First-principles data

| Crystal | Case | Theory | Remark | Result |
|---|---|---|---|---|
| oxygen vacancy near the a-ZrO2/a-Al2O3 interface | 1.9 Å into the amorphous Al2O3 from interface 1, total charge +1, reaction: H in the O vacancy → the vacancy + H on a nearby anion | HISS | one path at one site in one model; the products have a lower arrangement; not checked against measurements | reverse energy barrier 1.32 eV |
| an O vacancy near the interface of amorphous Al2O3 on amorphous InGa3Zn2O8 | 1.7 Å into the amorphous InGa3Zn2O8 from interface 2, total charge +1, reaction: H in the O vacancy → the vacancy + H on a nearby anion | HISS | one path at one site in one model; an end point may not be fully relaxed; the path dips below its end; not checked against measurements | reverse energy barrier 1.63 eV; energy of reaction (final minus initial state) 0.31 eV |
| N vacancy in the near-interface region of Si3N4 on polar-face GaN | 6.0 Å into the GaN from interface 2, the N face, (000-1), of GaN against Si3N4, total charge +2, reaction: H in the N vacancy → the vacancy + H on a nearby anion | r²SCAN | one path at one site in one model; the products have a lower arrangement; not checked against measurements | reverse energy barrier 1.16 eV; energy of reaction (final minus initial state) 1.12 eV |
| •Ga≡N3 defect near the interface of SiO2 on polar-face GaN | 0.7 Å into the GaN from interface 1, the Ga face, (0001), of GaN against SiO2, total charge 0, reaction: Ga-H + HF → Ga-F + H2 | HSE06 | one path at one site in one model; the H2 is bound to the site; an end point may not be fully relaxed; more than one step, with one saddle converged; the path dips below its end; not checked against measurements | reverse energy barrier 0.88 eV |